Calculated properties

Within hybrid DFT (HSE06), the Ni₄Sn₂YZn(112̄0) surface (#166) (4.2 Å slab) is found to have a workfunction of 4.23 eV.

Within DFT (PBEsol), the CsI₃V(101̄0) surface (#194) (20.7 Å slab) (remark: not the ground state) is found to have a maximum atom-resolved spin moment of 2.699 μ_B.